Simulation summary

| Compound | System | Theory | Remark | Result |
|---|---|---|---|---|
| isolated neutral K–Bi atom pair | lowest-energy spin-unrestricted solution found | scalar-relativistic Hartree-Fock | unlike r2SCAN's | excess of α over β electrons at an interatomic distance of 0.6 Å 4; excess of α over β electrons at an interatomic distance of 2.2 Å 2 |
| isolated neutral O–Pd atom pair | lowest-energy spin-unrestricted solution found | scalar-relativistic r2SCAN | - | excess of α over β electrons at an interatomic distance of 0.5 Å 2; excess of α over β electrons at an interatomic distance of 0.6 Å 2; excess of α over β electrons at an interatomic distance of 0.7 Å 2; excess of α over β electrons at an interatomic distance of 0.8 Å 2; excess of α over β electrons at an interatomic distance of 0.9 Å 2; excess of α over β electrons at an interatomic distance of 1 Å 2 |
| isolated neutral Rb–In atom pair | lowest-energy spin-unrestricted solution found | scalar-relativistic CCSD(T) | unlike r2SCAN's | excess of α over β electrons at an interatomic distance of 0.5 Å 2 |
| isolated neutral Nb–Cd atom pair | lowest-energy spin-unrestricted solution found | scalar-relativistic CCSD(T) | unlike r2SCAN's | excess of α over β electrons at an interatomic distance of 0.9 Å 5; excess of α over β electrons at an interatomic distance of 1.2 Å 5 |
| an isolated pair of neutral Al and Mo atoms | lowest electronic state found, spin-unrestricted | scalar-relativistic r2SCAN | spin-contaminated, so the true ground state's may differ | excess of α over β electrons at an interatomic distance of 0.7 Å 1; excess of α over β electrons at an interatomic distance of 2.2 Å 5; excess of α over β electrons at an interatomic distance of 2.4 Å 5 |
| an isolated pair of neutral N and Ne atoms | lowest electronic state found, spin-unrestricted | scalar-relativistic r2SCAN | - | excess of α over β electrons at an interatomic distance of 0.7 Å 1; excess of α over β electrons at an interatomic distance of 0.8 Å 1; excess of α over β electrons at an interatomic distance of 0.9 Å 1; excess of α over β electrons at an interatomic distance of 1 Å 1; excess of α over β electrons at an interatomic distance of 1.1 Å 1; excess of α over β electrons at an interatomic distance of 1.2 Å 1 |
| isolated neutral Ru–Ag atom pair | lowest-energy spin-unrestricted solution found | scalar-relativistic ωB97M-V | unlike r2SCAN's | excess of α over β electrons at an interatomic distance of 1.5 Å 1; excess of α over β electrons at an interatomic distance of 1.6 Å 1 |
| isolated neutral Ar–Xe atom pair | lowest-energy spin-unrestricted solution found | scalar-relativistic r2SCAN | spin-contaminated, so the true ground state's may differ | excess of α over β electrons at an interatomic distance of 0.3 Å 2 |
| an isolated pair of neutral Zr and Bi atoms | lowest electronic state found, spin-unrestricted | scalar-relativistic r2SCAN | spin-contaminated, so the true ground state's may differ | excess of α over β electrons at an interatomic distance of 1.2 Å 1 |
| isolated neutral Rh–Re atom pair | lowest-energy spin-unrestricted solution found | scalar-relativistic PBE0 | unlike r2SCAN's | excess of α over β electrons at an interatomic distance of 1.8 Å 2 |
| an isolated pair of neutral P and Pd atoms | lowest electronic state found, spin-unrestricted | scalar-relativistic ωB97M-V | unlike r2SCAN's | excess of α over β electrons at an interatomic distance of 0.3 Å 1 |
| isolated neutral Ga–Os atom pair | lowest-energy spin-unrestricted solution found | scalar-relativistic MP2 | less sure, as one determinant describes the pair poorly; unlike r2SCAN's | excess of α over β electrons at an interatomic distance of 1.4 Å 1 |
| isolated neutral H–Mo atom pair | lowest-energy spin-unrestricted solution found | scalar-relativistic r2SCAN | - | excess of α over β electrons at an interatomic distance of 0.25 Å 5; excess of α over β electrons at an interatomic distance of 0.3 Å 5; excess of α over β electrons at an interatomic distance of 0.35 Å 5; excess of α over β electrons at an interatomic distance of 0.4 Å 5; excess of α over β electrons at an interatomic distance of 0.45 Å 5; excess of α over β electrons at an interatomic distance of 0.5 Å 5 |
| isolated neutral C–Lu atom pair | lowest-energy spin-unrestricted solution found | scalar-relativistic ωB97M-V | unlike r2SCAN's | excess of α over β electrons at an interatomic distance of 0.25 Å 3 |
| isolated neutral Fe–Ba atom pair | lowest-energy spin-unrestricted solution found | scalar-relativistic MP2 | less sure, as one determinant describes the pair poorly; unlike r2SCAN's | excess of α over β electrons at an interatomic distance of 2 Å 4; excess of α over β electrons at an interatomic distance of 2.2 Å 4 |
| an isolated pair of neutral Sn and I atoms | lowest electronic state found, spin-unrestricted | scalar-relativistic r2SCAN | - | excess of α over β electrons at an interatomic distance of 1.5 Å 1; excess of α over β electrons at an interatomic distance of 1.6 Å 1; excess of α over β electrons at an interatomic distance of 1.8 Å 1; excess of α over β electrons at an interatomic distance of 2 Å 1; excess of α over β electrons at an interatomic distance of 2.2 Å 1; excess of α over β electrons at an interatomic distance of 2.4 Å 1 |
| isolated neutral Mg–Ar atom pair | lowest-energy spin-unrestricted solution found | scalar-relativistic r2SCAN | - | excess of α over β electrons at an interatomic distance of 3 Å 0.00; excess of α over β electrons at an interatomic distance of 3.25 Å 0.00; excess of α over β electrons at an interatomic distance of 3.5 Å 0.00; excess of α over β electrons at an interatomic distance of 3.75 Å 0.00 |
| isolated neutral Ru–La atom pair | lowest-energy spin-unrestricted solution found | scalar-relativistic r2SCAN | - | excess of α over β electrons at an interatomic distance of 0.35 Å 1; excess of α over β electrons at an interatomic distance of 0.4 Å 1; excess of α over β electrons at an interatomic distance of 0.45 Å 1; excess of α over β electrons at an interatomic distance of 0.5 Å 1; excess of α over β electrons at an interatomic distance of 0.6 Å 5; excess of α over β electrons at an interatomic distance of 0.8 Å 3 |
| isolated neutral Rb–La atom pair | lowest-energy spin-unrestricted solution found | scalar-relativistic PBE0 | unlike r2SCAN's | excess of α over β electrons at an interatomic distance of 0.6 Å 2; excess of α over β electrons at an interatomic distance of 1.2 Å 0.00; excess of α over β electrons at an interatomic distance of 1.5 Å 2; excess of α over β electrons at an interatomic distance of 1.6 Å 2 |
| an isolated pair of neutral H and Sr atoms | lowest electronic state found, spin-unrestricted | scalar-relativistic r2SCAN | - | excess of α over β electrons at an interatomic distance of 0.1 Å 1; excess of α over β electrons at an interatomic distance of 0.125 Å 1; excess of α over β electrons at an interatomic distance of 0.15 Å 1; excess of α over β electrons at an interatomic distance of 0.2 Å 1; excess of α over β electrons at an interatomic distance of 0.25 Å 1; excess of α over β electrons at an interatomic distance of 0.3 Å 1 |
| an isolated pair of neutral Tc and Os atoms | lowest electronic state found, spin-unrestricted | scalar-relativistic r2SCAN | - | excess of α over β electrons at an interatomic distance of 1 Å 3; excess of α over β electrons at an interatomic distance of 1.1 Å 3; excess of α over β electrons at an interatomic distance of 1.2 Å 3; excess of α over β electrons at an interatomic distance of 1.3 Å 3; excess of α over β electrons at an interatomic distance of 1.4 Å 3; excess of α over β electrons at an interatomic distance of 1.5 Å 3 |
| isolated neutral Mo–Ba atom pair | lowest-energy spin-unrestricted solution found | scalar-relativistic ωB97M-V | unlike r2SCAN's | excess of α over β electrons at an interatomic distance of 2.2 Å 2 |
| isolated neutral Ti–Ba atom pair | lowest-energy spin-unrestricted solution found | scalar-relativistic r2SCAN | - | excess of α over β electrons at an interatomic distance of 1.4 Å 4; excess of α over β electrons at an interatomic distance of 1.5 Å 4; excess of α over β electrons at an interatomic distance of 1.6 Å 4; excess of α over β electrons at an interatomic distance of 1.8 Å 4; excess of α over β electrons at an interatomic distance of 2 Å 4; excess of α over β electrons at an interatomic distance of 2.2 Å 4 |
| isolated neutral As–I atom pair | lowest-energy spin-unrestricted solution found | scalar-relativistic r2SCAN | - | excess of α over β electrons at an interatomic distance of 0.9 Å 2; excess of α over β electrons at an interatomic distance of 1 Å 2; excess of α over β electrons at an interatomic distance of 1.1 Å 2; excess of α over β electrons at an interatomic distance of 1.2 Å 2; excess of α over β electrons at an interatomic distance of 1.3 Å 2; excess of α over β electrons at an interatomic distance of 1.4 Å 2 |
| isolated neutral In–Au atom pair | lowest-energy spin-unrestricted solution found | scalar-relativistic r2SCAN | - | excess of α over β electrons at an interatomic distance of 1.6 Å 0.00; excess of α over β electrons at an interatomic distance of 1.8 Å 0.00; excess of α over β electrons at an interatomic distance of 2 Å 0.00; excess of α over β electrons at an interatomic distance of 2.2 Å 0.00; excess of α over β electrons at an interatomic distance of 2.4 Å 0.00 |
| an isolated pair of neutral Fe and Ru atoms | lowest electronic state found, spin-unrestricted | scalar-relativistic MP2 | less sure, as one determinant describes the pair poorly; unlike r2SCAN's | excess of α over β electrons at an interatomic distance of 1.6 Å 0.00 |
| isolated neutral Pt–Au atom pair | lowest-energy spin-unrestricted solution found | scalar-relativistic r2SCAN | - | excess of α over β electrons at an interatomic distance of 1.1 Å 1; excess of α over β electrons at an interatomic distance of 1.2 Å 3; excess of α over β electrons at an interatomic distance of 1.4 Å 1; excess of α over β electrons at an interatomic distance of 1.5 Å 1; excess of α over β electrons at an interatomic distance of 1.6 Å 1; excess of α over β electrons at an interatomic distance of 1.8 Å 1 |
| an isolated pair of neutral Ge and Ag atoms | lowest electronic state found, spin-unrestricted | scalar-relativistic r2SCAN | - | excess of α over β electrons at an interatomic distance of 0.3 Å 3; excess of α over β electrons at an interatomic distance of 0.35 Å 1; excess of α over β electrons at an interatomic distance of 0.4 Å 1; excess of α over β electrons at an interatomic distance of 0.45 Å 1; excess of α over β electrons at an interatomic distance of 0.5 Å 1; excess of α over β electrons at an interatomic distance of 0.6 Å 1 |
| isolated neutral Sn–Ta atom pair | lowest-energy spin-unrestricted solution found | scalar-relativistic r2SCAN | - | excess of α over β electrons at an interatomic distance of 1.6 Å 3; excess of α over β electrons at an interatomic distance of 2.4 Å 3 |
| isolated neutral Ge–Os atom pair | lowest-energy spin-unrestricted solution found | scalar-relativistic r2SCAN | - | excess of α over β electrons at an interatomic distance of 0.35 Å 2; excess of α over β electrons at an interatomic distance of 0.4 Å 2; excess of α over β electrons at an interatomic distance of 0.45 Å 2; excess of α over β electrons at an interatomic distance of 0.5 Å 0.00; excess of α over β electrons at an interatomic distance of 0.6 Å 0.00; excess of α over β electrons at an interatomic distance of 0.7 Å 0.00 |
| isolated neutral Ti–Zn atom pair | lowest-energy spin-unrestricted solution found | scalar-relativistic Hartree-Fock | unlike r2SCAN's | excess of α over β electrons at an interatomic distance of 0.2 Å 4 |
| isolated neutral He–Cl atom pair | lowest-energy spin-unrestricted solution found | scalar-relativistic r2SCAN | - | excess of α over β electrons at an interatomic distance of 0.05 Å 1; excess of α over β electrons at an interatomic distance of 0.07 Å 1; excess of α over β electrons at an interatomic distance of 0.1 Å 1; excess of α over β electrons at an interatomic distance of 0.125 Å 1; excess of α over β electrons at an interatomic distance of 0.15 Å 1; excess of α over β electrons at an interatomic distance of 0.2 Å 1 |